Calculated properties

r2SCAN predicts that CuPtNi (I4mm) has a mean Bader charge (Ni) of 0.23 e, a mean Bader charge (Pt) of -0.41 e and a mean Bader charge (Cu) of 0.19 e. r2SCAN gives Al4CrZr (Pmma) a mean Bader charge (Zr) of 1.22 e, a mean Bader charge (Cr) of -2.63 e and a mean Bader charge (Al) of 0.35 e. r2SCAN gives Ac5Bi2O10Cl (C2/m) a mean Bader charge (Bi) of 1.69 e, a mean Bader charge (Ac) of 2.27 e, a mean Bader charge (O) of -1.39 e and a mean Bader charge (Cl) of -0.83 e. r2SCAN predicts that α-EuB3O6 has a mean Bader charge (Eu) of 2.23 e, a mean Bader charge (B) of 2.44 e and a mean Bader charge (O) of -1.59 e. r2SCAN gives GaAuAg2 (Pnma) a mean Bader charge (Ag) of 0.04 e, a mean Bader charge (Au) of -0.61 e and a mean Bader charge (Ga) of 0.53 e. r2SCAN+rVV10 predicts that CuSrTl2Br5 (Cmc21) has a mean Bader charge (Tl) of 0.69 e, a mean Bader charge (Sr) of 1.57 e, a mean Bader charge (Cu) of 0.51 e and a mean Bader charge (Br) of -0.69 e. r2SCAN gives Ti10Sn3Sb3 (P-62m) a mean Bader charge (Ti) of 0.99 e, a mean Bader charge (Sn) of -1.63 e and a mean Bader charge (Sb) of -1.69 e. r2SCAN gives CaIrCu (Imma) a mean Bader charge (Ca) of 1.33 e, a mean Bader charge (Ir) of -1.14 e and a mean Bader charge (Cu) of -0.20 e. r2SCAN+U predicts that Sr2MnTiO6 (P4/mmm) has a mean Bader charge (Sr) of 1.63 e, a mean Bader charge (Mn) of 2.03 e, a mean Bader charge (Ti) of 2.36 e and a mean Bader charge (O) of -1.27 e. r2SCAN+U+rVV10 predicts that CoTl3Br6 (Cmc21) has a mean Bader charge (Tl) of 0.75 e, a mean Bader charge (Co) of 1.08 e and a mean Bader charge (Br) of -0.56 e. r2SCAN+U gives LuFe4Cm3O12 (Pm) a mean Bader charge (Lu) of 2.22 e, a mean Bader charge (Fe) of 1.88 e, a mean Bader charge (Cm) of 2.12 e and a mean Bader charge (O) of -1.34 e. r2SCAN+rVV10 predicts that PaLi2Cs2Te4 (C2/m) has a mean Bader charge (Cs) of 0.77 e, a mean Bader charge (Li) of 0.87 e, a mean Bader charge (Pa) of 1.93 e and a mean Bader charge (Te) of -1.30 e. r2SCAN gives K2IrAgH6 (P-3m1) a mean Bader charge (K) of 0.83 e, a mean Bader charge (Ir) of 0.09 e, a mean Bader charge (Ag) of 0.22 e and a mean Bader charge (H) of -0.33 e. r2SCAN gives ErS2 (P4/nmm) a mean Bader charge (Er) of 1.96 e and a mean Bader charge (S) of -0.98 e. r2SCAN+rVV10 predicts that CeAg2Se3 (P21/m) has a mean Bader charge (Ag) of 0.34 e, a mean Bader charge (Ce) of 1.81 e and a mean Bader charge (Se) of -0.83 e. r2SCAN predicts that AgMg2La6 (C2/m) has a mean Bader charge (La) of 0.24 e, a mean Bader charge (Mg) of 0.26 e and a mean Bader charge (Ag) of -1.99 e. r2SCAN gives Ba4EuPt3O12 (C2/m) a mean Bader charge (Ba) of 1.62 e, a mean Bader charge (Eu) of 2.04 e, a mean Bader charge (Pt) of 1.57 e and a mean Bader charge (O) of -1.10 e. r2SCAN predicts that Y8C3Te2 (P-1) has a mean Bader charge (Y) of 1.34 e, a mean Bader charge (C) of -2.46 e and a mean Bader charge (Te) of -1.67 e. r2SCAN predicts that FeCo16NiS16 (P4/mmm) has a mean Bader charge (Ni) of 0.62 e, a mean Bader charge (Co) of 0.51 e, a mean Bader charge (Fe) of 0.79 e and a mean Bader charge (S) of -0.60 e. r2SCAN gives NiFe2 (C2/m) a mean Bader charge (Fe) of 0.17 e and a mean Bader charge (Ni) of -0.33 e. r2SCAN gives LiSr2CoN2 (P42/mnm) a mean Bader charge (Li) of 0.86 e, a mean Bader charge (Sr) of 1.39 e, a mean Bader charge (Co) of -0.01 e and a mean Bader charge (N) of -1.82 e. r2SCAN+rVV10 gives IrTe2Br (R3m) a mean Bader charge (Ir) of -0.38 e, a mean Bader charge (Te) of 0.36 e and a mean Bader charge (Br) of -0.35 e. r2SCAN+rVV10 predicts that Rb2LiUTe4 (P2/m) has a mean Bader charge (Rb) of 0.77 e, a mean Bader charge (Li) of 0.91 e, a mean Bader charge (U) of 1.78 e and a mean Bader charge (Te) of -1.06 e. r2SCAN predicts that CaCu2Al9 (I41/amd) has a mean Bader charge (Ca) of 1.36 e, a mean Bader charge (Cu) of -1.82 e and a mean Bader charge (Al) of 0.25 e. r2SCAN gives GaZnON (Pca21) a mean Bader charge (Zn) of 1.23 e, a mean Bader charge (Ga) of 1.71 e, a mean Bader charge (O) of -1.31 e and a mean Bader charge (N) of -1.63 e. r2SCAN+rVV10 predicts that AcLiCs2Cl6 (Fm-3m) has a mean Bader charge (Cs) of 0.88 e, a mean Bader charge (Li) of 0.92 e, a mean Bader charge (Ac) of 2.22 e and a mean Bader charge (Cl) of -0.82 e. r2SCAN gives Ru12Sr2P7 (P-6) a mean Bader charge (Sr) of 1.33 e, a mean Bader charge (Ru) of -0.03 e and a mean Bader charge (P) of -0.33 e. r2SCAN gives SnAu2BaGe (P4/nmm) a mean Bader charge (Ba) of 1.31 e, a mean Bader charge (Au) of -0.87 e, a mean Bader charge (Sn) of 0.31 e and a mean Bader charge (Ge) of 0.12 e. r2SCAN predicts that BiGa14In (Amm2) has a mean Bader charge (In) of 0.22 e, a mean Bader charge (Ga) of -0.01 e and a mean Bader charge (Bi) of -0.11 e. r2SCAN gives RuCa3N3 (P63/m) a mean Bader charge (Ca) of 1.43 e, a mean Bader charge (Ru) of 0.48 e and a mean Bader charge (N) of -1.59 e. r2SCAN predicts that WRhIr2 (Amm2) has a mean Bader charge (W) of 1.28 e, a mean Bader charge (Rh) of -0.25 e and a mean Bader charge (Ir) of -0.51 e. r2SCAN+U+rVV10 predicts that Sn2CrKCl8 (P-1) has a mean Bader charge (K) of 0.88 e, a mean Bader charge (Cr) of 1.65 e, a mean Bader charge (Sn) of 1.35 e and a mean Bader charge (Cl) of -0.65 e.